First-principles data

1. W vacancy (V_W) in amorphous W36Si14N50, site average: PBEsol on r2SCAN geometries (remark: not checked against measurements; a learned potential made the glass; some hops don't start from their lowest state; sites were chosen for an easy hop of the host's atom) activation barrier for an adjacent W atom to fill the vacancy 1.49 eV